| Compound | Symmetry | Theory | Density of states within about 0.2 eV of the Fermi level [states/eV per atom] | Mean Fermi velocity [10⁵ m/s] |
|---|---|---|---|---|
| tetragonal Ti2CuAl | P4/mmm | SOGGA11 | 1.325 | 2.665 |